An F atom (bonded to Hf of the surface) of reacted XeF2 (split into Xe (with no bond to the surface) and 2 × F (on Hf)) on amorphous HfO2 with 6.7 F per nm² (coverage 0.84 per nm²) was studied in PBEsol ΔSCF on r2SCAN+rVV10 geometries (remark: not checked against measurements; one small patch, and a learned potential made the glass; the surface is metastable, as it has a lower form; other products may be lower), where its core-level F 1s binding-energy shift (relative to F bonded to Xe in gaseous XeF2) equals -2.13 eV.

Within r2SCAN+rVV10, the reaction O-H* + O-Ni(acac)* → (O)2Ni* + Hacac (later ligand exchange; following O-H* + Ni(acac)2 → O-Ni(acac)* + Hacac; the grafted Ni is bonded to one O, one OH and one Si of the surface) on a-SiO2 with 4.1 OH/nm² (slab model with a 1.45 nm² lateral cell) (remark: a structure isn't fully relaxed; one patch of a glass that a learned potential made) is found to have a Bader charge of the reacting Ni atom at the transition state of 1.10 e.

Within RPBE//rev-vdW-DF2, the reaction Rh(C2H4)2(acac)* → Rh(C2H4)2* + acac* on Rh(111) precovered with 10.2 H per nm² (1.57 nm² cell, acac: acetylacetonate) is found to have an energy of the transition state less that on the clean surface, both relative to the gas of 0.43 eV.

Within harmonic transition-state theory on RPBE//rev-vdW-DF2, the reaction CH3CH2C(O)CHCCCH* → CH2CH2C(O)CHCCCH* + H* on Ir(100) is found to have a log10 of the forward rate constant in s⁻¹ (200 °C) of 6.5, a log10 of the forward rate constant in s⁻¹ (300 °C) of 7.5, a log10 of the forward rate constant in s⁻¹ (400 °C) of 8.3 and a log10 of the backward rate constant in s⁻¹ (300 °C, per site at unit coverages) of 6.1.